Simulation summary

CCSD(T)//ωB97X-D3(BJ) predicts that the vapor-phase abstraction reaction of Nb(CH3)3Cl2 with hydrogen atoms producing Nb(CH2)(CH3)2Cl2 and H2 (remark: the same calculation in ωB97M-V missed its lab check on activation energies; its basis overbinds saddles with such heavy atoms, so the barrier is probably too low) has an activation enthalpy at 298 K relative to the separated reactants on the doublet surface of 25.7 kJ mol⁻¹.
DFT-r2SCAN predicts that an O atom (bonded to 1 In and 3 Zn; 3.38 Å from the defect) at an O vacancy holding one H (charge +1; as H on metal; the missing O was bonded to 1 In, 1 Ga and 2 Zn; nearest metals Zn at 1.8 Å, Zn at 1.9 Å, In at 2.2 Å, Ga at 2.3 Å and Zn at 3.4 Å) in In-Ga-Zn oxide (amorphous, 2:1:3 metal atomic ratio) (remark: not checked against measurements; a learned potential made the glass; without the cell's charged background, about 0.2 eV higher per unit of positive charge; with the core hole its sign may differ) has an initial-state ΔBE(O 1s) vs. the O mean in the defect-free film of -0.39 eV and an initial-state chemical shift of the O 1s XPS binding energy from the same atom's defect-free value of 0.21 eV.